formula & case & method & remark & result \\
\hline
α-cristobalite SiO$_{2}$(101) surface with OSiMe3 and OH densities of 2.4 and 2.4 nm⁻² & reaction O-H* + AlMe3 → O-AlMe2* + CH4 (first ligand exchange), 1.63 nm² cell & HSE06-D3(BJ)//r2SCAN+rVV10 with a CCSD(T) cluster correction & not checked against measurements & reactant adsorption energy (negative if bound) -0.99 eV; reaction energy after byproduct desorption, relative to the separated reactants -2.26 eV; energy of reaction with all products still adsorbed, relative to the isolated reactants -2.04 eV \\
otherwise H-covered Ge(001) with a (2×1) reconstruction & reaction GeCl4(g) → GeCl3* + Cl* (dissociative adsorption) at the two atoms of one dimer (bare Ge and bare Ge), 2.56 nm² cell & RPBE//r2SCAN+rVV10 & not checked against measurements & adsorption energy before reaction (negative if bound) 0.29 eV; reaction energy ΔE, separated reactants → product -1.34 eV \\
Si(100)-(2×1), with one H on each dimer atom & reaction Si-H* + Mg(EtCp)2 → Si-Mg(EtCp)* + EtCpH (ligand exchange on a hydrogen-ended surface), 1.18 nm² cell & r2SCAN+rVV10 & not checked against measurements & reactant adsorption energy (negative if bound) -0.71 eV; reaction energy after byproduct desorption, relative to the separated reactants 0.58 eV; energy of reaction with all products still adsorbed, relative to the isolated reactants -0.01 eV; energy of desorption of the volatile reaction product 0.59 eV \\